| Formula | System | Theory | Remark | Result |
|---|---|---|---|---|
| BF3 adsorption on hydroxylated hexagonal La2O3(0001), OH coverage 10.0 nm⁻² | non-dissociative adsorption, θ = 0.83 nm⁻² | r2SCAN+rVV10 | one of several forms of this termination; the surface is metastable, as it has a lower form | surface preparation energy (distortion to the adsorption geometry) 0.67 eV; E(adsorbate in adsorbed geometry) − E(relaxed free adsorbate) 2.14 eV; adsorbate-surface interaction energy relative to the deformed fragments -5.28 eV; ΔE_c,nl on adsorption (nonlocal dispersion term) -0.21 eV; change in zero-point energy upon adsorption 0.03 eV; highest harmonic vibrational frequency of the adsorbate 1163 cm⁻¹ |
| SiH3(NMe2) adsorbed on bare amorphous InGaZnO4 | coverage 0.86 per nm², intact | r2SCAN+rVV10 | one small patch, and a learned potential made the glass; at best metastable, as a reacted form is lower in r2SCAN+rVV10 | surface preparation energy (distortion to the adsorption geometry) 0.85 eV; E(adsorbate in adsorbed geometry) − E(relaxed free adsorbate) 1.93 eV; adsorbate-surface interaction energy relative to the deformed fragments -5.01 eV; ΔE_c,nl on adsorption (nonlocal dispersion term) -0.45 eV |